{"compound": "amorphous SiO2 with 4.1 OH per nm², carrying the product of O-H* + CoCp2 → O-Co(C5H5)* + CpH", "system": "reaction Co(C5H5)* + H2 → CoH* + CpH, 1.45 nm² cell, gas at 10 Pa", "method": "transition-state theory on r²SCAN+rVV10", "remark": "not checked against measurements; a spin crossing wasn't calculated; one patch of a glass that a learned potential made; the precursor's own reaction is doubtful; the product can fall back, so it assumes a further step that takes 1 s; the slab has a lower form", "common logarithm of the net per-site reaction rate in s⁻¹ at 150 °C, competition from other reactions ignored": -14.0, "common logarithm of the net per-site reaction rate in s⁻¹ at 250 °C, competition from other reactions ignored": -12.7, "common logarithm of the net per-site reaction rate in s⁻¹ at 350 °C, competition from other reactions ignored": -9.6, "common logarithm of the net per-site reaction rate in s⁻¹ at 450 °C, competition from other reactions ignored": -7.3}